- Pt(PF3) on the Si-terminated PtSi(011) surface (axes b < a < c): RPBE//rev-vdW-DF2 (remark: the same calculation in rev-vdW-DF2 missed its lab check) formation energy relative to Pt(s), HF(g), PH3(g) and H2(g) -2.38 eV
- wurtzite GaN with 16.7% Mg and 16.7% Si on the cation sublattice, (0001)-oriented film at +2% biaxial strain, single Ga32Mg8Si8N48 special quasirandom structure, monodomain: r²SCAN+rVV10 (remark: not checked against measurements) e33 piezoelectric coefficient 1.23 C m⁻², e31 piezoelectric coefficient -0.28 C m⁻², e15 piezoelectric coefficient -0.18 C m⁻², clamped-film piezoelectric coefficient e31,f -0.63 C m⁻²
- bare W(110) slab, reaction MoCp2H2 → MoH(C5H5)2* + H* (MoCp2H2 = bis(cyclopentadienyl)dihydridomolybdenum), simulation cell cross-section 1.13 nm²: optB88-vdW//r²SCAN+rVV10 (remark: r2SCAN+rVV10 missed its lab check on barriers; the adsorbed molecule has a nearly broken bond) energy barrier with respect to the adsorbed state 0.36 eV
- Cu in Fm-3m, slip by 1/6[11-2] on (111), under 2% tensile biaxial strain in the plane: r²SCAN modulus of the Burgers vector for this slip 1.489 Å
- α-cristobalite SiO2(101) with single silanols (one OH per surface Si) at 4.9 per nm², reaction O-SiMe3* + O3 → O-SiMe2(OOOMe)* (oxidant's insertion; following O-H* + SiMe3(NMe2) → O-SiMe3* + HNMe2; the grafted Si is bonded to one O of the surface), periodic surface cell, 1.63 nm²: rev-vdW-DF2//r²SCAN+rVV10 (remark: not checked against measurements) adsorption energy prior to reaction, negative for binding -0.28 eV, energy of the product relative to the separated reactants -2.83 eV, best-site reaction energy, separated reactants to product (best of the sites found) -2.94 eV
- clean Si(001)-2×1, with its top layer of Ge, reaction GaCH3(g) → GaCH3* (adsorption of a growth species), slab area 2.36 nm² per cell: rev-vdW-DF2//r²SCAN+rVV10 (remark: not checked against measurements) adsorption energy (negative if bound) -1.91 eV
- dissociation of Mo(HI)(NH)* into Mo(NH)* and HI* on Mo/N-terminated β-Mo2N(001): harmonic transition-state theory on r²SCAN+rVV10//rev-vdW-DF2 (remark: the same calculation in rev-vdW-DF2 missed its lab check on barriers) lg(k_fwd/s⁻¹) at 200 °C 8.5, lg(k_fwd/s⁻¹) at 300 °C 9.3, lg(k_fwd/s⁻¹) at 400 °C 9.8
- the gas-phase ion-pair formation e⁻ + Me2C=CH2 → CH3C(CH)CH3⁺ (rearranged) + H⁻ + e⁻, parent molecule: isobutene: CCSD(T)//ωB97X-D3(BJ) (remark: not checked against measurements) reaction threshold energy from thermochemistry at 0 K 11.23 eV
- isolated neutral C–Mg atom pair, lowest state found, E(AB) − E(A) − E(B): scalar-relativistic CCSD(T) (remark: not checked against measurements) V(r = 0.7 Å) 77.16 eV, V(r = 0.8 Å) 50.06 eV, V(r = 0.9 Å) 34.18 eV, V(r = 1 Å) 24.07 eV, V(r = 1.1 Å) 17.09 eV, V(r = 1.2 Å) 11.88 eV
- hexagonal Ru in P63/mmc, (30-34) surface plane, non-reconstructed, misoriented from (10-11), terraces capped by a narrowly spaced plane pair, second most energetically favorable edge termination at the PBEsol level, its lowest-coordination site being Ru with 7 nearest neighbors: LDA on rescaled PBEsol geometries (remark: not checked against measurements) γ_surf 3.68 J m-2
- a-InGaZnO4 at a low density of 4.75 g/cm³, O atom (bonded to 1 In and 3 Ga; 3.70 Å from the defect) at an O vacancy (charge +2; the missing O was bonded to 1 In, 1 Ga and 2 Zn; nearest metals Zn at 2.0 Å, Ga at 2.1 Å, Zn at 2.1 Å, In at 2.9 Å and Zn at 3.1 Å): LAK on r²SCAN geometries (remark: such values missed their lab check; a learned potential made the glass) NQCC C_Q for ¹⁷O 2.90 MHz
- the gas-phase ion-pair formation e⁻ + Nb(vinyl)F4 → NbF4⁻ + C2H3⁺ + e⁻: ωB97M-V//ωB97X-D3(BJ) (remark: not checked against measurements; far from the other functionals) reaction threshold energy from thermochemistry at 0 K 9.46 eV